Computed values

InAl3As4 [P-43m], interstitial Na, an ordered alloy; DD-RSH-CAM (remark: a lower state may be missing; this method missed its lab check); most positive stable charge state: 1 e; lower end of the stable charge-state range: 0.00 e
an extra Au atom in amorphous W64B20N16, relaxed from the largest voids, mean over sites; RPBE on r²SCAN geometries (remark: the same calculation in r2SCAN missed its lab check; a learned potential made the glass; other atoms move most in some hops; the glass settled further at some sites; single hops understate the barrier to diffusion); lowest single-hop migration barrier: 1.97 eV; solution energy at the transition state of the lowest-barrier hop (bulk Au reference): 3.36 eV
reaction TiCl4* → TiCl3* + Cl* on Al-terminated γ-TiAl(110) precovered with 6.6 C2H5 per nm², slab cell with a surface area of 1.37 nm²; rev-vdW-DF2 (remark: the saddle has no imaginary mode on a rigid slab; the surface itself rearranges; the layer rearranges into a higher form than its reference, and a lower one may exist; may include a further rebuilding of the surface); Ti-Cl bond length in the transition state (breaking bond): 4.39 angstrom; Q_ads^TS (Bader, net): -0.92 e; zero-point vibrational energy correction to the forward reaction barrier: -0.02 eV
amorphous In-Ga oxide (In:Ga = 1:2), Ga atom (bonded to 4 O; 3.33 Å from the defect) at interstitial H (charge +1; as a hydroxyl; nearest metals Ga at 2.5 Å, Ga at 2.7 Å, Ga at 2.7 Å, In at 2.7 Å and Ga at 3.3 Å); HSE06 on r²SCAN geometries (remark: such values missed their lab check; a learned potential made the glass; the sign means little, as η is near 1); quadrupole interaction constant C_Q of the ⁷¹Ga nucleus: 11.5 MHz
wurtzite ZnO with 4.17% Li and 4.17% Y on the cation sublattice, stress-free, single Zn44Li2Y2O48 special quasirandom structure, collective polarization reversal through the hexagonal-BN-like intermediate; r²SCAN+rVV10 (remark: this method missed its lab check; real films switch at far lower fields); ideal coercive field from the steepest point of the switching energy profile, forward: 14.2 MV/cm; ideal coercive field from the steepest point of the switching energy profile, backward: 14.5 MV/cm
Ge(100)-(2×1), with one H on each dimer atom, after adsorbing 1.6 O per nm², reaction H2O(g) → O(surface) + H2(g), 1.28 nm² cell; r²SCAN+rVV10 (remark: this method missed its lab check on metals; a rebuilt layer, which a real surface needn't reach); mean differential reaction energy over the range from zero to this coverage: -0.14 eV
V_Ga + H near the Si3N4/Al0.25Ga0.75N interface (polar faces), in the Al0.25Ga0.75N layer, 3.2 Å from its metal-polar (0001) boundary with Si3N4 (interface 1); r2SCAN meta-GGA (remark: one site in one model; the defect moves or rebonds away from this site; includes a wider rearrangement of the stack; the same calculation in HSE06 missed its lab check); thermodynamic charge transition level ε(+4/0) referenced to the Al0.25Ga0.75N valence band maximum: 0.06 eV
amorphous In-Ga-Zn oxide (In:Ga:Zn = 2:1:3), O atom (bonded to 2 Ga and 1 Zn; 3.13 Å from the defect) at an O vacancy holding one H (charge +1; as H on metal; the missing O was bonded to 3 In; nearest metals In at 2.1 Å, In at 2.2 Å, In at 2.6 Å, Ga at 2.7 Å and Ga at 3.2 Å); HSE06 on r²SCAN geometries (remark: such values missed their lab check; a learned potential made the glass); oxygen-17 quadrupolar coupling C_Q: 4.95 MHz
amorphous In-Ga-O with In:Ga = 1:5, O atom (bonded to 1 In and 2 Ga; 2.81 Å from the defect) at an O vacancy with one H 3.0 Å away (charge -1; as H on metal; the missing O was bonded to 3 Ga; the metals nearest to the vacant site are Ga at 1.4 Å, Ga at 1.7 Å, Ga at 2.2 Å, Ga at 3.5 Å and Ga at 3.5 Å); LAK on r²SCAN geometries (remark: such values missed their lab check; a learned potential made the glass; metals trap two of the electrons, and in HSE06 such forms are almost never as stable as charge +1; includes a lasting rearrangement of the glass); oxygen-17 quadrupolar coupling C_Q: 5.19 MHz
bare (111) surface of bixbyite In2O3, band of the In-O stretch of O bonded to Hf and three In (mixed with the In-O stretch of O bonded to Hf and two In; symmetric Hf-Cl stretch of Cl bonded to Hf; one mode per cell) at the reacting site after the step HfCl4 → HfCl3* + Cl*, 1.8 nm² per periodic cell; r²SCAN+rVV10 (remark: such values missed their lab check in r2SCAN+rVV10; the product may have lower forms; less sure, as it couples to atoms that were held); vibrational frequency in the harmonic approximation: 373 cm-1
alpha-quartz SiO2 [P3221], Hf on Si's site next to S on O's site, charge +3, spin 1/2, about C1 symmetry, nucleus: S with 1 O at 1.58 Å and 1 Si at 2.34 Å, part of the defect and with the most spin; r²SCAN on HSE06 geometries (remark: the sign means little, as η is near 1); C_Q(³³S): 35.9 MHz
OH-covered a-Al2O3 with 7.2 OH nm⁻², reaction O-H* + SiMe3(NMe2) → O-SiMe3* + HNMe2 (first ligand exchange), in-plane supercell area 1.11 nm²; ωB97M-V//r²SCAN+rVV10 (remark: r2SCAN+rVV10 missed its lab check on barriers; one patch of a glass that a learned potential made; the barrier may be largely the molecule's release from another site; the saddle may be that of another motion); forward barrier, highest climb from a minimum to a saddle point: 0.91 eV; transition-state energy relative to the separated reactants: -0.39 eV; reverse barrier (largest rise from a minimum to a saddle): 1.31 eV